formula	symmetry	system	method	result
GaAlNAs	No. 156	+3% uniaxial strain along [1-100]	PET-OMat-S (machine-learned potential)	strain energy 4.488 meV atom⁻¹; uniaxial normal stress (compression negative) 2.585 GPa
tetra-auricupride (AuCu)	-	-1% biaxial strain in the (001) plane	EAM (force field)	strain energy 1.200 meV atom⁻¹; mean in-plane normal stress in the tension-positive convention -1.375 GPa
scandium thallium molybdenum oxide ScTlMo2O8	No. 164	+2.4% uniaxial strain along [0001]	PBEsol	strain energy 0.628 meV atom⁻¹; uniaxial normal stress (compression negative) 0.697 GPa
ordered Mg0.25Cd0.25Zn0.5O	No. 156	+0.75% uniaxial strain along [11-20]	SevenNet-0+D3(BJ) (machine-learned potential)	strain energy 0.205 meV atom⁻¹; uniaxial normal stress (compression negative) 0.661 GPa
ordered W0.75Mo0.25O3	No. 123	-1% uniaxial strain along [001]	SevenNet-l3i5 (machine-learned potential)	strain energy 2.638 meV atom⁻¹; uniaxial normal stress (compression negative) -5.968 GPa
ZrSnN2Cl2	-	2D form, +1% biaxial strain in its plane	CHGNet 0.3.0 (machine-learned potential)	strain energy 1.398 meV atom⁻¹; avg. in-plane σ_2D (tension > 0) 1.210 N/m
Mg2AsI	R3m	+3% biaxial strain in the (0001) plane, other dimensions held	PBEsol	strain energy 14.11 meV atom⁻¹; mean in-plane normal stress in the tension-positive convention 2.268 GPa
ordered Ge0.5Sn0.5O2	No. 65	+1.5% uniaxial strain along [010]	LDA	strain energy 2.920 meV atom⁻¹; uniaxial normal stress (compression negative) 5.936 GPa
AlZrCN	P4/mmm	+1.5% biaxial strain in the (001) plane, other dimensions held	PET-OMAD-S (machine-learned potential)	strain energy 8.972 meV atom⁻¹; mean in-plane normal stress in the tension-positive convention 8.235 GPa
BaSrTa2O6	Amm2	+2.4% uniaxial strain along [100], other dimensions held	PET-MAD-S 1.6 (machine-learned potential)	strain energy 7.468 meV atom⁻¹; uniaxial normal stress (compression negative) 7.329 GPa
CuTlSe2	I-42d	-2.25% biaxial strain in the (110) plane	PBE+D3(BJ)	strain energy 6.934 meV atom⁻¹; mean in-plane normal stress in the tension-positive convention -1.976 GPa
ordered Ge2.5Si0.5N4	No. 216	+3% biaxial strain in the (111) plane, other dimensions held	PBE	strain energy 30.11 meV atom⁻¹; mean in-plane normal stress in the tension-positive convention 15.36 GPa